First-principles data

Crystal	Symmetry	Case	Theory	Result
tetragonal TaNb₄Ru₅	No. 83	-	r²SCAN	lattice parameter a 7.206 Å; c-axis lattice parameter 3.051 Å; ρ_calc 11.09 g/cc; avg. NN distance rNN 2.683 Å; shortest interatomic distance 2.664 Å
trigonal TiO₂ (titanium(IV) oxide)	No. 152	-	PBEsol	lattice parameter a 5.707 Å; c-axis lattice parameter 6.269 Å
tetragonal EuCo₂P₂	No. 139	Ni_{Co}, 1 in 10	PBEsol	lattice parameter a 3.808 Å; c-axis lattice parameter 9.652 Å; average distance from the dopant site to its 4 nearest neighbors 2.256 Å; per-atom volume change ΔV/V0 0.026 %
MgCd7Te8	Cm	S substituting for Te (site 3 of 8), 1 in 24	r²SCAN	lattice parameter a 7.984 Å; cell parameter along the b axis 4.610 Å; c-axis lattice parameter 30.20 Å; average distance from the dopant site to its 4 nearest neighbors 2.599 Å; per-atom volume change ΔV/V0 -1.331 %
rhombohedral TiV₇	No. 166	-	r²SCAN	lattice parameter a 8.536 Å; c-axis lattice parameter 10.42 Å
Au5Ga2Ge2	C2/m	Zn substituting for Ga, 1 in 6	r²SCAN	lattice parameter a 12.98 Å; cell parameter along the b axis 3.903 Å; c-axis lattice parameter 8.545 Å; average distance from the dopant site to its 10 nearest neighbors 2.885 Å; per-atom volume change ΔV/V0 -0.061 %
orthorhombic Sr₂Pt₄Al₃Si	No. 21	Cd_{Al} (4-fold site), 1 in 9	PBEsol	lattice parameter a 5.917 Å; cell parameter along the b axis 6.590 Å; c-axis lattice parameter 9.845 Å; average distance from the dopant site to its 4 nearest neighbors 2.656 Å; per-atom volume change ΔV/V0 0.843 %
hexagonal Ti₆FeIn₂	No. 189	W_{Ti} (13-fold site), 1 in 18	r²SCAN	lattice parameter a 7.631 Å; c-axis lattice parameter 3.115 Å; average distance from the dopant site to its 13 nearest neighbors 2.981 Å; per-atom volume change ΔV/V0 -0.660 %
triclinic Ga₄Al₂As₅Sb	No. 1	C_{As} (site 2 of 5), 1 in 10	r²SCAN	lattice parameter a 3.923 Å; cell parameter along the b axis 6.609 Å; c-axis lattice parameter 10.60 Å; average distance from the dopant site to its 4 nearest neighbors 2.042 Å; per-atom volume change ΔV/V0 -5.328 %
tetragonal MgTiTa	No. 129	Sc_{Ta}, 1 in 8	r²SCAN	lattice parameter a 3.297 Å; c-axis lattice parameter 10.73 Å; average distance from the dopant site to its 14 nearest neighbors 3.099 Å; per-atom volume change ΔV/V0 1.120 %
Y2InP	R-3m	-	r²SCAN	lattice parameter a 3.918 Å; c-axis lattice parameter 23.76 Å; ρ_calc 5.104 g/cc; avg. NN distance rNN 2.898 Å; shortest interatomic distance 2.776 Å
orthorhombic Cu₂GeS₃ (copper germanium sulphide)	No. 44	C_{S} (next to 2 Cu and 2 Ge), 1 in 15	r²SCAN	lattice parameter a 3.638 Å; cell parameter along the b axis 10.97 Å; c-axis lattice parameter 5.317 Å; average distance from the dopant site to its 4 nearest neighbors 1.941 Å; per-atom volume change ΔV/V0 -3.405 %